PBEsol predicts that PtPd3 [Cmmm, orthorhombic] has a vt (polycrystal) of 2.063 km s⁻¹ and a Debye temperature from elastic wave velocities of 283.4 K.
r2SCAN predicts that TaTi2SiC4 [P3m1, trigonal] (uniaxial strain ε = -1.6% along [0001]) has a lowest zone-centre optic mode frequency (negative when imaginary) of 84.37 cm^-1.
HSE06 predicts that AlB2PAs2 [Imm2, orthorhombic] (5 GPa) has a calculated Eg of 1.2 eV.
rigid-ion Morse (force field) predicts that BaZnO2 [P3121] (-3.6% uniaxial strain along [0001]) has an elastic strain energy of 4.026 meV/atom and a tension-positive uniaxial stress of -2.050 GPa.
PET-MAD-S 1.6 (machine-learned potential) gives Pb3Si4Ge [Pm, monoclinic] a vt (polycrystal) of 1.961 km s⁻¹ and a Debye temperature from elastic wave velocities of 216.4 K.
r2SCAN gives CoRh2Pd [I-4m2, tetragonal] (remark: without LO-TO splitting) a top zone-centre optical mode of 220 cm^-1.
HSE06 predicts that Hf2RuAu [Fm-3m, cubic] has a lowest zone-centre optic mode frequency (negative when imaginary) of 46.38 cm^-1.
MVS predicts that Mg2ScAl [P4/mmm] has a calculated Eg of 0.0 eV.
r2SCAN gives Al2PSb [R-3m, rhombohedral] (remark: doubtful) a ⟨vF⟩ of 9.237 10⁵ m/s.
r2SCAN+D3(BJ) gives alpha-TeO2 (biaxially strained by -3% in the (110) plane) an elastic strain energy of 13.33 meV/atom and an average in-plane stress (σxx + σyy)/2 (tensile > 0) of -5.440 GPa.
r2SCAN gives CuGa3P2Se2 [P-4m2, tetragonal] an orientationally averaged effective hole mass (harmonic average) of 0.312 mₑ, a modulus of rigidity (Hill average) of 42.11 GPa, an E_VRH of 107.3 GPa, a single-crystal elastic constant C11 of 149.6 GPa and a single-crystal elastic constant C12 of 31.39 GPa.
BEEF-vdW gives Ca3Zn [P-6m2, hexagonal] an incompressibility of 19 GPa.
r2SCAN gives Ag2CdZrSe2Te2 [Fmm2] (remark: without LO-TO splitting) a top zone-centre optical mode of 255 cm^-1.
r2SCAN gives HfZr2Co3Zn3In3 [Imm2, orthorhombic] (biaxially strained by +1.5% in the (001) plane) a longest Hf bond length in the first coordination shell of 2.746 angstrom and an εzz (z normal to the (001) plane) of -2.054 %.
optB86b-vdW predicts that Ag4Au4Se3S [Cm, monoclinic] (remark: doubtful: it includes the strain energy of another functional's geometry) has a ΔHf of 0.0 eV/atom.
HSE06+BSE gives chalcopyrite BeSiN2 [I-42d, tetragonal] (biaxially strained by -1.5% in the (100) plane) a 589 nm refractive index with excitonic contributions included of 2.171.